First-principles data

Ti$_2$C (space group Fd-3m) | optB88-vdW | ρ 4.48 g/cm³ | formation energy ΔE$_{cp}$ relative to the most competing phases 12 meV per atom | DOS at E$_F$ 0.38 per eV per atom